DFT results

Ga2B4N5As (No. 156) (at 1.5 GPa) was studied in PBE+D3(BJ), where its volumetric strain equals -3.332 %.

copper indium aluminum oxide (Cu2InAlO4) (No. 187) (at 2 GPa) was studied in GGA-PBEsol, where its volumetric strain equals -1.376 %.

Within GGA-PBE, CaRuO2Se (P4/mmm) (at 5 GPa) is found to have a volumetric strain of -4.644 %.

Within GGA-PBEsol, bismuth aluminum sulfide (BiAlS3) (No. 161) (at 1.5 GPa) is found to have a volumetric strain of -2.284 %.

Cd2Zn3S4Se (No. 160) (at 0.5 GPa) was studied in r²SCAN, where its volumetric strain equals -0.724 %.

Within GGA-PBE, α-BiFeO3 (at 15 GPa) is found to have a volumetric strain of -10.87 %.

ordered Ga0.75Al0.25N (No. 156) (at 20 GPa) was studied in GGA-PBEsol, where its volumetric strain equals -8.296 %.

In3Ga2P4As (R3m) (at 8 GPa) was studied in GGA-PBEsol, where its volumetric strain equals -8.927 %.

Within GGA-PBE, K3NaCr2O8 (P-3m1) (at 3 GPa) is found to have a volumetric strain of -8.159 %.

Cu5Co3 intermetallic (No. 187) (at 4 GPa) was studied in GGA-PBE, where its volumetric strain equals -2.770 %.

lead cadmium hydride (PbCdH4) (No. 123) (at 8 GPa) was studied in GGA-PBE, where its volumetric strain equals -11.54 %.

ordered Si1.5Ge0.5C (No. 156) (at 3 GPa) was studied in rev-vdW-DF2, where its volumetric strain equals -3.284 %.

HfTi6C7 (R-3m) (at 8 GPa) was studied in GGA-PBE, where its volumetric strain equals -3.020 %.

Within GGA-PBE, K2MgCrF6 (I4/mmm) (at 10 GPa) is found to have a volumetric strain of -12.36 %.

La3Ag intermetallic (No. 194) (at 1 GPa) was studied in GGA-PBEsol, where its volumetric strain equals -2.192 %.

Si2CGe (P3m1) (at 2 GPa) was studied in GGA-PBEsol, where its volumetric strain equals -1.943 %.

MoRu intermetallic (No. 187) (at 7.5 GPa) was studied in r²SCAN, where its volumetric strain equals -2.396 %.

RbAg4In6 intermetallic (No. 187) (at 2 GPa) was studied in r²SCAN, where its volumetric strain equals -3.544 %.

La2CH2 (I-4m2) (at 4 GPa) was studied in r²SCAN, where its volumetric strain equals -10.95 %.

Within GGA-PBEsol, tin ruthenium arsenide (SnRuAs2) (No. 160) (at 2 GPa) is found to have a volumetric strain of -2.544 %.

hafnium zirconium niobium nitride (HfZr2Nb2N5) (No. 160) (at 12 GPa) was studied in r²SCAN, where its volumetric strain equals -3.786 %.

Within GGA-PBEsol, L11 NiCu (R-3m) (at 3 GPa) is found to have a volumetric strain of -1.431 %.